Calculated properties

Within r2SCAN+rVV10, a free-standing HfO2 slab (parent phase: monoclinic P21/c, orientation: (111), cation layers: 8) (with 4 × (O replaced by 2 F) on each face per 49 Å² cell) (remark: not checked against measurements) is found to have a cation interlayer distance d_1,2, counted from the surface and averaged over the two sides of the slab of 2.890 angstrom, a cation interlayer distance d_2,3, counted from the surface and averaged over the two sides of the slab of 2.810 angstrom, a cation interlayer distance d_3,4, counted from the surface and averaged over the two sides of the slab of 2.810 angstrom and a cation interlayer distance d_4,5, counted from the surface and averaged over the two sides of the slab of 2.809 angstrom. a slab model of the tetragonal ZrO2 (110) surface (P42/nmc, free-standing, 6 cation layers) (indexed on a 3.6 × 3.6 × 5.2 Å cell, with 1 HCl taken up on each face per 26 Å² cell) was studied in r2SCAN+rVV10 (remark: not checked against measurements; the film left that phase as it relaxed, and what it became depends on the search), where its cation interlayer distance d_1,2, counted from the surface and averaged over the two sides of the slab equals 2.662 angstrom, its cation interlayer distance d_2,3, counted from the surface and averaged over the two sides of the slab equals 2.657 angstrom and its cation interlayer distance d_3,4, counted from the surface and averaged over the two sides of the slab equals 2.658 angstrom. a freestanding Hf0.5Zr0.5O2 membrane with (001) faces and 6 cation layers, derived from the polar oIII polymorph (Pca2_1) (polar axis c, Hf and Zr in alternate planes, with 1 × (O replaced by 2 Cl) on each face per 26 Å² cell, faces named by its polarization as cut) was studied in r2SCAN+rVV10 (remark: not checked against measurements; the film left that phase as it relaxed, and what it became depends on the search), where its d_1,2 (cation layers numbered from the P+ surface) equals 2.365 angstrom, its d_2,3 (cation layers numbered from the P+ surface) equals 2.829 angstrom, its d_3,4 (cation layers numbered from the P+ surface) equals 2.313 angstrom, its d_4,5 (cation layers numbered from the P+ surface) equals 2.832 angstrom and its d_5,6 (cation layers numbered from the P+ surface) equals 2.333 angstrom. an isolated slab of 6 cation layers cleaved from bulk brookite TiO2 parallel to (001) (indexed on a 9.2 × 5.4 × 5.1 Å cell, with 2 NH3 taken up on each face per 50 Å² cell) was studied in r2SCAN+rVV10 (remark: not checked against measurements), where its cation interlayer distance d_1,2, counted from the surface and averaged over the two sides of the slab equals 2.551 angstrom, its cation interlayer distance d_2,3, counted from the surface and averaged over the two sides of the slab equals 2.570 angstrom and its cation interlayer distance d_3,4, counted from the surface and averaged over the two sides of the slab equals 2.545 angstrom.